We ran rev-vdW-DF2 on Hf(NH3)Cp adsorbed on Hf/N-terminated HfN(100) (remark: some starts fell apart, so it may be short-lived) and found that its smallest bond length between Hf of the adsorbate and N of the surface is 2.16 Å, its minimum Hf-Hf bond length between adsorbate and surface is 3.16 Å, its smallest bond length between C of the adsorbate and Hf of the surface is 2.67 Å, its smallest bond length between H of the adsorbate and Hf of the surface is 2.32 Å, its r<sub>max</sub>(Hf–C), adsorbate-internal bonds is 2.54 Å and its maximum C-C bond length within the adsorbate is 1.44 Å.